Computed values

At the DFT-PBEsol level, Au5Ag(10-10) (P-62m) (12.9 Å film) shows a theoretical band gap of 0.00 eV.

According to r2SCAN+rVV10, N substituting for O (site 2 of 4) in Ba2CoSi2O7 (C2/c) (1 in 28) has a M_tot per cell of 13 Bohr magnetons and a largest local spin magnetic moment μ_spin of 2.738 Bohr magnetons.

At the r2SCAN-L level, CsAsF4(100) (C2) (7.6 Å film) (remark: doubtful: it includes the strain energy of another functional's geometry) shows a surface formation energy of 0.10 J m⁻².

At the r2SCAN+SOC level, TiPtSi2(010) (Pmn2_1) (11.1 Å film) shows a DOS near EF (about ±0.2 eV) of 0.674 states/eV per atom.

According to DFT-r2SCAN, AuAl(110) (P4/nmm) (10.0 Å film) has a mean NN distance of 2.594 Å, a separation of the film's two opposite outermost atomic planes of 7.756 Å and a shortest interatomic contact of 2.572 Å.

According to SevenNet-0 (machine-learned potential), MgAlNO (Pca2_1) has a bulk modulus K of 152 GPa.

According to AM05, the (10-10) surface of Zr6SnBi2 (P-62m) (20.0 Å film) (remark: doubtful: it includes the strain energy of another functional's geometry) has a surface formation energy of 1.47 J m⁻².

At the SOGGA level, rock-salt CdO(001) (11.8 Å film) shows an optical absorption of the free-standing film at λ = 589 nm of 6.038 % and an optical absorption of the free-standing film at λ = 193 nm of 17.05 %.

At the r2SCAN+rVV10 level, the (11-20) surface of Mg2Cd3S4Te (R3m) (4.2 Å film) shows a theoretical band gap of 2.71 eV.

At the DFT-r2SCAN level, a two-dimensional crystal of AlB2N3 (P6_3/mcm) (2 layers) shows a theoretical Eg (direct) of 4.037 eV.

According to DFT-r2SCAN, neutral interstitial lithium (Li(i)) in NaLa2IrO6 (P2_1/c) (40-atom cell) has a M_tot per cell of 7 Bohr magnetons and a largest local spin magnetic moment μ_spin of 0.928 Bohr magnetons.

At the r2SCAN+rVV10+SOC level, ordered Mg0.5Hg0.5Te(100) (Pmn2_1) (4.6 Å film) (remark: doubtful: it includes the strain energy of another functional's geometry) shows a surface formation energy of 0.31 J m⁻².

According to PBEsol+U, KLiAgVO4 (I-4) has a me* of 1.02 m_0.

According to AM05, TiPtAu(100) (P4/nmm) (10.1 Å film) has a DOS near EF (about ±0.2 eV) of 0.775 states/eV per atom.

According to DFT-HSE06, Ti5NbIr6(010) (Immm) (10.5 Å film) has a theoretical band gap of 0.00 eV.

According to BLYP+D3, the (100) surface of AgCuS (Pnma) (4.0 Å film) has a CBM depth below vacuum of 2.80 eV.